First-principles data

Formula & Space group & Case & Method & Remark & Orbital magnetoresistance with the field perpendicular to the current (three-axis average, field × mean free path = 100 T nm) [%] & Orbital magnetoresistance with the field perpendicular to the current (three-axis average, field × mean free path = 1000 T nm) [%] & Orbital Δρ/ρ (B ∥ I, three-axis average, Bℓ = 100 T nm) [%] & Orbital Δρ/ρ (B ∥ I, three-axis average, Bℓ = 1000 T nm) [%] \\
\hline
Sr₇Au₃ & P6₃mc & r²SCAN geometry & PBEsol + Boltzmann transport with a constant mean free path & not checked against measurements & 4.2 & 87 & 1.5 & 21 \\
Zr₅Ge₃ & P6₃/mcm & r²SCAN geometry & r²SCAN + Boltzmann transport with a constant mean free path & not checked against measurements & 1.8 & 42 & 0.71 & 13 \\
spinel CuRh₂S₄ & - & r²SCAN geometry & PBEsol + Boltzmann transport with a constant mean free path & not checked against measurements & 2.1 & 62 & 1.2 & 24 \\
delta-hafnium mononitride & - & r²SCAN geometry & PBEsol + Boltzmann transport with a constant mean free path & not checked against measurements & 0.55 & 8.7 & 0.30 & 2.9 \\
C15 SrPt₂ & - & r²SCAN geometry & HSE06 + Boltzmann transport with a constant mean free path & not checked against measurements & 1.3 & 55 & 0.66 & 18 \\
ZrNiBi & F4̄3m & r²SCAN geometry & HSE06 + Boltzmann transport with a constant mean free path & not checked against measurements & 0.39 & 9.8 & 0.32 & 6.1 \\
SrPtIn & Pnma & r2SCAN-relaxed structure, b < a < c & r²SCAN + SOC + Boltzmann transport with a constant mean free path & not checked against measurements & 2.4 & 67 & 0.87 & 20 \\
Pd5SnP & P4/mmm & r2SCAN structure & r²SCAN + Boltzmann transport with a constant mean free path & not checked against measurements & 0.93 & 36 & 0.60 & 17 \\
stannite-type Cu₂ZnGeTe₄ & - & r²SCAN geometry & r²SCAN + Boltzmann transport with a constant mean free path & not checked against measurements; without dispersion, so weakly bound layers or chains may lie too far apart; its Fermi surface is small, so slight doping could change this greatly; it has a gap, or nearly one, in some functional, so may be no metal & 7.4 & 290 & 2.9 & 19 \\
Y₂B₃C₂ & Cmmm & r²SCAN geometry, a < c < b setting & PBEsol + Boltzmann transport with a constant mean free path & not checked against measurements & 0.88 & 31 & 0.51 & 13 \\
YRuGa₃ & Pm3̄m & r²SCAN geometry & PBEsol + Boltzmann transport with a constant mean free path & not checked against measurements & 2.0 & 47 & 0.76 & 11 \\
TiSb2 & I4/mcm & r2SCAN structure & LAK + Boltzmann transport with a constant mean free path & not checked against measurements & 3.3 & 100 & 2.5 & 41 \\
YIrSi₃ & I4mm & r²SCAN geometry & r²SCAN + SOC + Boltzmann transport with a constant mean free path & not checked against measurements & 0.77 & 28 & 0.33 & 11 \\
Rb₃Au₇ & Cmmm & r²SCAN geometry, a < c < b setting & HSE06 + Boltzmann transport with a constant mean free path & not checked against measurements & 2.2 & 60 & 0.87 & 18 \\
TaRuTe₄ & Pmn2₁ & r²SCAN geometry, a < b < c setting & r²SCAN + Boltzmann transport with a constant mean free path & not checked against measurements; without dispersion, so weakly bound layers or chains may lie too far apart & 2.9 & 93 & 1.4 & 23 \\
Ca₂Pd₂Cd & Immm & r²SCAN geometry, a < b < c setting & LAK + Boltzmann transport with a constant mean free path & not checked against measurements & 1.4 & 33 & 0.69 & 13 \\
LaPdHg & P6̄2m & r²SCAN geometry & r²SCAN + Boltzmann transport with a constant mean free path & not checked against measurements & 2.8 & 67 & 1.3 & 26 \\
BiRe₂O₆ & C2/c & relaxed using the r2SCAN functional, b the shortest axis and a the longest & PBEsol + Boltzmann transport with a constant mean free path & not checked against measurements & 1.6 & 49 & 0.75 & 17 \\
CaTl₃ & Pm3̄m & r²SCAN geometry & HSE06 + Boltzmann transport with a constant mean free path & not checked against measurements & 2.3 & 51 & 1.1 & 17 \\
Ta₅Ga₃ & I4/mcm & r²SCAN geometry & HSE06 + Boltzmann transport with a constant mean free path & not checked against measurements & 4.2 & 80 & 2.3 & 35 \\
D022 Al₃Hf & - & r²SCAN geometry & r²SCAN + Boltzmann transport with a constant mean free path & not checked against measurements & 0.59 & 24 & 0.26 & 9.2 \\
Pd₃S & Cmcm & relaxed using the r2SCAN functional, b the shortest axis and a the longest & r²SCAN + SOC + Boltzmann transport with a constant mean free path & not checked against measurements & 3.5 & 68 & 1.6 & 27 \\
B2 ScCd & - & r²SCAN geometry & r²SCAN + Boltzmann transport with a constant mean free path & not checked against measurements & 0.93 & 21 & 0.18 & 3.2 \\
Ca₂SnGe₂ & P4/mbm & r²SCAN geometry & HSE06 + Boltzmann transport with a constant mean free path & not checked against measurements & 2.0 & 44 & 0.67 & 14 \\
Al₆Re & Cmcm & r2SCAN-relaxed structure, b < a < c & HSE06 + Boltzmann transport with a constant mean free path & not checked against measurements & 0.82 & 23 & 0.37 & 12 \\
stage-1 potassium graphite & - & r²SCAN geometry, a < b < c setting & LAK + Boltzmann transport with a constant mean free path & not checked against measurements & 1.9 & 56 & 0.90 & 20 \\
LuPt₂B & P6₂22 & r²SCAN geometry & HSE06 + Boltzmann transport with a constant mean free path & not checked against measurements & 2.6 & 110 & 0.71 & 15 \\
LaAuSn & P6₃mc & r²SCAN geometry & r²SCAN + SOC + Boltzmann transport with a constant mean free path & not checked against measurements; its Fermi surface is small, so slight doping could change this greatly & 2.7 & 100 & 0.52 & 10 \\
AgBiO₃ (silver bismuthate) & R3̄ & r²SCAN geometry & LAK + Boltzmann transport with a constant mean free path & not checked against measurements; its Fermi surface is small, so slight doping could change this greatly & 0.99 & 48 & 0.35 & 9.8 \\
Ti₃Pt₅ & Ibam & r²SCAN geometry, a < c < b setting & PBEsol + Boltzmann transport with a constant mean free path & not checked against measurements & 2.6 & 60 & 1.3 & 22 \\
LiLaSn₂ & Cmcm & r2SCAN-optimized geometry with lattice parameters c < a < b & HSE06 + Boltzmann transport with a constant mean free path & not checked against measurements & 3.9 & 81 & 3.2 & 45 \\
HfCuSiAs & P4/nmm & r²SCAN geometry & r²SCAN + Boltzmann transport with a constant mean free path & not checked against measurements & 2.5 & 98 & 1.5 & 46 \\